Formula & Symmetry & Case & Functional & Remark & Result \\
\hline
SrGa2Ge2O8 & P21/c & vacancy on the Ga sublattice, site 4e at 0.43 0.08 0.73 & r2SCAN with HSE06 band edges & further charges may be stable & unpaired electrons (charge +2) 1; unpaired electrons (charge +1) 0.00; unpaired electrons (charge 0) 1; unpaired electrons (charge -1) 0.00; unpaired electrons (charge -3) 0.00 \\
ordered In0.125Ga0.875N & Cm & interstitial Ga & r2SCAN with HSE06 band edges & - & unpaired electrons (charge +3) 0.00; unpaired electrons (charge +2) 1; unpaired electrons (charge +1) 0.00 \\
2H-MoS2 & P63/mmc & K on Mo's site & r2SCAN+rVV10 with HSE06 band edges & further charges may be stable & unpaired electrons (charge 0) 1; unpaired electrons (charge -2) 1; unpaired electrons (charge -3) 0.00 \\
calcium ferrite-type MgAl2O4 & Pnma & Al vacancy, site 4c at 0.06 0.25 0.38 & r2SCAN with HSE06 band edges & further charges may be stable & unpaired electrons (charge +1) 0.00; unpaired electrons (charge -2) 1; unpaired electrons (charge -3) 0.00 \\
Ga2O3 & Pbcn & Cr on Ga's site & r2SCAN with HSE06 band edges & - & unpaired electrons (charge +3) 0.00; unpaired electrons (charge +2) 1; unpaired electrons (charge +1) 2; unpaired electrons (charge 0) 3 \\
o-HfO2 & Pca21 & interstitial Au & r2SCAN with HSE06 band edges & further charges may be stable & unpaired electrons (charge +4) 1; unpaired electrons (charge +3) 0.00; unpaired electrons (charge +1) 0.00; unpaired electrons (charge -1) 0.00 \\
CaHfTi2O7 & P-1 & Nb atom occupying a Hf lattice site, site 2i at 0.5 0.76 0.97 & r2SCAN with HSE06 band edges & - & unpaired electrons (charge +1) 0.00; unpaired electrons (charge 0) 1 \\
Mg3WN4 & Pmn21 & interstitial Mg & r2SCAN with HSE06 band edges & - & unpaired electrons (charge +2) 0.00; unpaired electrons (charge +1) 1; unpaired electrons (charge 0) 0.00 \\
In6WO12 & R-3 & Eu atom occupying an In lattice site & r2SCAN with HSE06 band edges & - & unpaired electrons (charge +1) 5; unpaired electrons (charge 0) 6; unpaired electrons (charge -1) 7 \\
Ag2ZnSiTe4 & I-4 & Ag antisite on the Zn site & r2SCAN+rVV10 with HSE06 band edges & - & unpaired electrons (charge 0) 1; unpaired electrons (charge -1) 0.00 \\
KAsF6 & R-3m & Sr atom occupying a K lattice site & r2SCAN with HSE06 band edges & - & unpaired electrons (charge +1) 0.00; unpaired electrons (charge 0) 1; unpaired electrons (charge -1) 0.00 \\
SrSeO4 & P21/c & O vacancy, site 4e at 0.41 0.22 0.12 & r2SCAN with HSE06 band edges & further charges may be stable & unpaired electrons (charge +2) 0.00; unpaired electrons (charge +1) 1; unpaired electrons (charge 0) 0.00 \\
MoFe2P12 & Pbcn & O atom occupying a P lattice site, site 8d at 0.09 0.44 0.36 & r2SCAN with HSE06 band edges & - & unpaired electrons (charge +1) 0.00; unpaired electrons (charge 0) 1 \\
Ag2SnTe2Se & Cmc21 & vanadium atom occupying a Sn lattice site & r2SCAN+rVV10 with HSE06 band edges & - & unpaired electrons (charge 0) 1; unpaired electrons (charge -1) 2 \\
Ba2MgSi2O7 & C2/c & Mg antisite on the Ba site & r2SCAN with HSE06 band edges & - & unpaired electrons (charge +1) 1; unpaired electrons (charge 0) 0.00; unpaired electrons (charge -1) 1 \\
Ca2AuSb & Fm-3m & N on Sb's site & r2SCAN+rVV10 with HSE06 band edges & - & unpaired electrons (charge 0) 0.00; unpaired electrons (charge -1) 1 \\